Computed values

Compound, Space group, System, Theory, Result
SiO2, #12, -, r2SCAN+rVV10, magnetic moment per atom 0.00 Bohr magnetons per atom
Ti4As5, #164, (0001) surface plane, r²SCAN, work function φ 5.46 eV
Ba2Pt2BeI2, I4/mmm, -, r²SCAN, magnetic moment per atom 0.00 Bohr magnetons per atom
Y2PI2, R-3m, -, rev-vdW-DF2, magnetic moment per atom 0.00 Bohr magnetons per atom